Computed values

[GGA-PBEsol] rhombohedral Y-Mo-Al compound Y2MoAl3 (R-3m), constrained to the Sc2MoAl3 lattice: phonon-limited resistivity at 300 K = 47.9 μΩ cm